r2SCAN run on hexagonal NiAg₆Au₁₇ in P-62m, no. 189 finished: G = 27 GPa, Young's modulus = 77 GPa
HSE06 run on orthorhombic SrIrO₄ in Pnma, no. 62 finished: calculated band gap Eg = 1.39 eV
r²SCAN+rVV10 run on cubic NiHg₄ in Im-3m, no. 229 finished: ΔEf = -0.01 eV/atom; vs measured: formation enthalpy = -2.4 kcal/mol
r²SCAN+U+rVV10 run on triclinic Cs₂Ni₅Al₂O₆(AsO₄)₂ in P-1, no. 2 finished: incompressibility = 80 GPa
r²SCAN+rVV10 run on monoclinic potassium molybdate(VI) (K₂MoO₄) in C2/m, no. 12, (11-1)-oriented surface finished: γ_surf = 0.37 J/m^2
RPBE run on tetragonal TiWCo₂Ge₂ in I-42d, no. 122 finished: RPBE adsorption energy of N = -1.19 eV
HSE06 run on Mg6TiO8 in C2/m finished: ΔEf = -2.87 eV/atom
r²SCAN+U run on Li6CoAs8O24 in C2 finished: maximum magnetic moment on an individual atom = 2.61 Bohr magnetons, μ0M = 0.00 T, min(E_non-FM) − EFM = -1 meV per magnetic atom